Simulation summary

1. WN in Pm-3m, Re migration by the interstitial mechanism: r2SCAN Bader charge of Re (in the lowest state) 0.90 e, magnetic moment of Re (in the lowest state) 0 μB, relaxation volume (in the lowest state) 8.0 Å³, shortest Re-N distance (in the lowest state) 2.05 Å
2. NbSi<sub>2</sub> in P6<sub>2</sub>22, Re replacing Si (Re<sub>Si</sub>): r2SCAN Bader charge of Re -0.64 e, magnetic moment of Re 0 μB, relaxation volume 4.6 Å³, shortest Re-Si distance 2.58 Å, shortest Re-Nb distance 2.65 Å
3. MoSi<sub>2</sub> in I4/mmm, cleavage along a (001) plane doped with Re at Mo sites, C11b structure, 2.44 Re per nm² or 1 per 4 primitive cells of the plane, neutral cell, cut between atomic planes 1.33 Å apart, with Si outermost on both sides, with Re on the relaxed surface after cleaving: r2SCAN Bader charge of Re -0.84 e, shortest Re-Si distance 2.52 Å, height of Re above the outermost host atom -1.29 Å
4. Pd<sub>2</sub>Si in P-62m, Re hopping between interstitial positions: r2SCAN Bader charge of Re (at the transition state) 0.13 e, magnetic moment of Re (at the transition state) 1.35 μB, relaxation volume (at the transition state) 24.3 Å³, shortest Re-Si distance (at the transition state) 2.34 Å, shortest Re-Pd distance (at the transition state) 2.54 Å
5. one Re atom on free-standing monolayer h-BN with a Stone-Wales defect, where it lands from below: r2SCAN+rVV10 Bader charge of Re 0.10 e, Hirshfeld moment of Re 0.84 μB, net spin moment 1 μB, shortest Re-N distance 1.99 Å, shortest Re-B distance 1.99 Å
6. TaB2 in P6/mmm, Re migration by the vacancy mechanism, on Ta's site, paired with a vacancy of Ta: r2SCAN Bader charge of Re (at the transition state) 0.18 e, magnetic moment of Re (at the transition state) 0 μB, relaxation volume (at the transition state) 3.9 Å³, shortest Re-B distance (at the transition state) 2.16 Å, shortest Re-Ta distance (at the transition state) 2.58 Å